Simulation summary

C4 Si1 Ta2 Zr1 (space group P3m1)
functional: r²SCAN-L
electronic density of states near the Fermi level (within about 0.2 eV): 0.616 states/eV per atom

RhPtCuAl3 (space group Pmm2)
functional: PBEsol+DMFT
largest local d moment surviving at long times in the paramagnet: 0.098 μ_B
max. instantaneous d moment: 1.153 μ_B
quasiparticle mass enhancement factor m*/m_b: 1.097

BaRh₃Zn₂ intermetallic (space group P6/mmm), under biaxial strain of -2.4% in the (0001) plane
functional: DFT (PBEsol)
total energy per atom referenced to zero strain: 15.29 meV atom⁻¹
mean in-plane stress (negative in compression): -5.715 GPa

rubidium chromium selenide RbCrSe₂ (space group R-3m), up-up-down-down magnetic structure
functional: DFT (PBEsol)
mean nearest-neighbour distance: 2.747 Å